First-principles data

| formula | system | theory | remark | result |
|---|---|---|---|---|
| silicon (100) surface in the 2×1 reconstruction with one hydrogen atom at each end of every dimer | etch step (*O)2(*SiH)SiF + HF(g) + H2O(g) → (*O)(*SiH)SiF2 + *OH + H2O(g) (HF breaking the Si-O back bond, with H2O as the proton's relay; O inserted in two of its back bonds), 1.18 nm² surface cell | r2SCAN+rVV10 | - | Δμ per cell along the outward normal (final minus initial surface, any gaseous product removed) 0.10 e Å |
| amorphous SiO2 surface bearing 4.1 OH per square nanometer | etch step (*O)3SiCl + HF(g) → (*O)2SiClF + *OH (HF breaking the Si-O back bond), reaction site: Si, initial bonds to O: 1.61, 1.63 and 1.64 Å, to Cl: 2.01 Å, bond broken: 1.64 Å, cell area: 1.45 nm² | r2SCAN+rVV10 | one patch of a glass that a learned potential made; one site of one small amorphous model; the surface is metastable, as it has a lower form | change in the slab's outward dipole per simulation cell from the unreacted surface to the products before desorption 0.12 e Å |